We ran TASK on interstitial oxygen near the 4H-SiC(11̄00)/SiO₂ interface (0.0 Å into 4H-SiC from interface 2, bonded to 1 C + 1 Si at charge +1 and to 2 Si at charge -2) (remark: one site in one model; shallow levels aren't counted; its rebonding leaves an atom further out short of a bond; the defect moves or rebonds away from this site; its depth differs with its charge) and found that its stable charge with the Fermi level at the VBM of 4H-SiC is 0.00 e and its stable charge with the Fermi level at the CBM of 4H-SiC is -2 e.
We ran r²SCAN on a Zn atom (bonded to 5 O; 3.52 Å from the defect) at interstitial H (charge +1; as a hydroxyl; nearest metals Zn at 2.4 Å, Zn at 2.5 Å, Zn at 2.6 Å, Zn at 2.8 Å and Zn at 2.8 Å) in amorphous Ga-Zn mixed oxide with a molar Ga-to-Zn ratio of 1:5 (remark: such values missed their lab check; a learned potential made the glass) and found that its quadrupole coupling C_Q of ⁶⁷Zn is -11.6 MHz and its field-gradient asymmetry η is 0.48.